HSE06 hybrid DFT run on tetragonal YRhAu2 [P4/mmm, No. 123], neutral V_Rh, 32-atom supercell finished: density of states within about 0.4 eV of the Fermi energy = 0.271 states/eV per atom
DFT (PBEsol) run on tetragonal Ta2TiC2Si [I4mm, No. 107], neutral V_Ta (5-fold site), 30-atom supercell finished: density of states within about 0.4 eV of the Fermi energy = 0.412 states/eV per atom